DFT results

MgO(100) surface without adsorbates, one impact of a neutral 25 eV H atom, incident along the normal, aimed at a point 0.1 Å from the highest Mg atom, on a line that passes 0.10 Å from Mg at the top and 0.09 Å from O 2.1 Å below the top, slab at 0 K, depths below the host's highest atom, negative above it; r²SCAN molecular dynamics (remark: the pseudopotentials make the closest collision's repulsion too high; one trajectory, not a mean); Ek(slab) after 0.1 fs 0.00 eV; Ek(slab) after 1 fs 0.00 eV; Ek(slab) after 1.9 fs 0.00 eV; Ek(slab) after 2.9 fs 0.00 eV; Ek(slab) after 3.9 fs 0.07 eV; Ek(slab) after 4.4 fs 0.76 eV